Calculated properties

Task: estimate the r²SCAN result for a vacancy on In's site in ZnInGaO4 (R3m) (ordered model, charge -3) (remark: a lower structure may have been missed; this charge state may not be the stable one).
Answer: distance from the vacant site to O (the 3 nearest O) 2.45 Å and distance from the vacant site to O (the 4th to 6th nearest O) 2.49 Å

Task: estimate the r²SCAN result for a vacancy on O's site in monoclinic ZrO2 (fourfold O site, charge +2) (remark: a lower structure may have been missed; this charge state may not be the stable one).
Answer: distance from the vacant site to O (the nearest O) 2.23 Å, distance from the vacant site to O (the 2nd nearest O) 2.32 Å, distance from the vacant site to Zr (the 2 nearest Zr) 2.36 Å, distance from the vacant site to Zr (the 3rd nearest Zr) 2.42 Å, distance from the vacant site to Zr (the 4th nearest Zr) 2.44 Å and distance from the vacant site to O (the 3rd nearest O) 2.50 Å